First-principles data

rev-vdW-DF2 predicts that adsorbed SiH3SiH2 on the mixed Ru/Si-terminated (110) surface of CsCl-type RuSi with a precoverage of 12.3 O atoms per nm² (0.97 nm² cell) (remark: the surface itself rearranges; the layer rearranges into a lower form than its reference; the search may have missed a lower arrangement of the layer; may include a further rebuilding of the surface) has a closest Si(ads)–Ru(surf) contact of 2.50 angstrom, a shortest adsorbate-surface Si-Si bond length of 2.75 angstrom, a closest H(ads)–Ru(surf) contact of 2.00 angstrom, a maximum Si-H bond length within the adsorbate of 1.56 angstrom and a silicon–silicon bond length in the adsorbate of 2.36 angstrom.